Calculated properties

NaMoS₃ (Pm-3m, cubic), external pressure of 6 GPa | DFT (LDA) | unit-cell edge length a: 4.575 angstrom | calculated density: 3.731 g cm⁻³ | average nearest-neighbour interatomic distance: 2.477 angstrom | distance from sulfur to the closest atom in its first coordination shell: 2.287 angstrom | maximum distance from S to its first-shell neighbors: 2.287 angstrom | dilatation ΔV/V: -5.342 %
Ag₄CuAl₅ (P-6m2, hexagonal), under uniaxial strain of -0.75% in the [0001] direction | DFT-PBEsol | unit-cell edge length a: 2.908 angstrom | cell length c: 21.36 angstrom | calculated density: 6.688 g cm⁻³ | average nearest-neighbour interatomic distance: 2.695 angstrom | distance from copper to the closest atom in its first coordination shell: 2.545 angstrom | maximum distance from Cu to its first-shell neighbors: 2.545 angstrom
B₂NP (P3m1, trigonal) | rev-vdW-DF2 | unit-cell edge length a: 2.792 angstrom | cell length c: 19.02 angstrom | calculated density: 2.583 g cm⁻³ | average nearest-neighbour interatomic distance: 1.705 angstrom
corundum-type gallium(III) oxide, external pressure of 3 GPa | DFT-PBE | unit-cell edge length a: 5.034 angstrom | cell length c: 13.54 angstrom | calculated density: 6.288 g cm⁻³ | average nearest-neighbour interatomic distance: 1.941 angstrom | distance from gallium to the closest atom in its first coordination shell: 1.941 angstrom | maximum distance from Ga to its first-shell neighbors: 2.094 angstrom; vs measured: Ga2O3 (corundum, R-3c) at ambient pressure: a = 4.982, c = 13.439 Å; Ga2O3 (α, R-3c) at ambient pressure: density = 6480 kg/m³
SiSn (Imm2) | DFT-PBEsol | unit-cell edge length a: 4.218 angstrom | b lattice parameter: 4.248 angstrom | cell length c: 29.96 angstrom | calculated density: 4.541 g cm⁻³ | average nearest-neighbour interatomic distance: 2.560 angstrom
AuPb₂Sn₂ (Aea2, orthorhombic) | DFT-PBE | unit-cell edge length a: 6.942 angstrom | b lattice parameter: 6.821 angstrom | cell length c: 11.97 angstrom | calculated density: 9.948 g cm⁻³ | average nearest-neighbour interatomic distance: 2.945 angstrom
Mg₃ZnO₄ (Cmmm, orthorhombic), under uniaxial strain of +1% in the [100] direction | DFT-PBE | unit-cell edge length a: 6.095 angstrom | b lattice parameter: 8.501 angstrom | cell length c: 3.023 angstrom | calculated density: 4.290 g cm⁻³ | average nearest-neighbour interatomic distance: 2.118 angstrom | distance from zinc to the closest atom in its first coordination shell: 2.147 angstrom
GaAl (R-3m, rhombohedral), -1% (0001) biaxial strain | DFT-PBEsol | unit-cell edge length a: 2.908 angstrom
AlB₃N₄ (Pmm2, orthorhombic) | rev-vdW-DF2 | unit-cell edge length a: 2.646 angstrom | b lattice parameter: 6.386 angstrom | cell length c: 4.717 angstrom | calculated density: 2.405 g cm⁻³ | average nearest-neighbour interatomic distance: 1.503 angstrom
InGa₃Se₄ (P3m1, trigonal) | PBE+D3(BJ) | unit-cell edge length a: 3.837 angstrom | cell length c: 16.09 angstrom | calculated density: 5.178 g cm⁻³ | average nearest-neighbour interatomic distance: 2.517 angstrom
In₄GaN₃As₂ (R3m, rhombohedral), external pressure of 10 GPa | DFT-PBE (remark: doubtful: the cell's symmetry or starting geometry may have kept it from a lower structure) | unit-cell edge length a: 3.621 angstrom | cell length c: 47.23 angstrom | calculated density: 6.694 g cm⁻³ | average nearest-neighbour interatomic distance: 2.208 angstrom | distance from indium to the closest atom in its first coordination shell: 2.118 angstrom | maximum distance from In to its first-shell neighbors: 2.515 angstrom
Sc4InN5 (R-3m) | DFT-PBE | unit-cell edge length a: 3.226 angstrom | cell length c: 39.21 angstrom | calculated density: 5.142 g cm⁻³ | average nearest-neighbour interatomic distance: 2.264 angstrom
LiGdOS (P4/nmm), +1% biaxial strain in the (001) plane | DFT-PBE | unit-cell edge length a: 3.918 angstrom | cell length c: 8.558 angstrom | calculated density: 5.365 g cm⁻³ | average nearest-neighbour interatomic distance: 2.356 angstrom | distance from sulfur to the closest atom in its first coordination shell: 2.437 angstrom | maximum distance from S to its first-shell neighbors: 2.437 angstrom
rutile titania | DFT-PBEsol | unit-cell edge length a: 4.598 angstrom | cell length c: 2.946 angstrom | calculated density: 4.257 g cm⁻³ | average nearest-neighbour interatomic distance: 1.947 angstrom | distance from titanium to the closest atom in its first coordination shell: 1.947 angstrom | maximum distance from Ti to its first-shell neighbors: 1.979 angstrom; vs measured: a = 4.58, c = 2.95 Å (rutile), density = 4.1 g/cm³ (rutile, powder)
BiSbTe₃ (Cc, monoclinic) | DFT-PBE | unit-cell edge length a: 11.66 angstrom | b lattice parameter: 8.193 angstrom | cell length c: 7.839 angstrom | calculated density: 6.636 g cm⁻³ | average nearest-neighbour interatomic distance: 2.940 angstrom | β (conventional cell): 107.5 deg
AlB₅N₅P (Amm2, orthorhombic) | PBE+D3(BJ) | unit-cell edge length a: 6.435 angstrom | b lattice parameter: 2.682 angstrom | cell length c: 14.42 angstrom | calculated density: 2.429 g cm⁻³ | average nearest-neighbour interatomic distance: 1.501 angstrom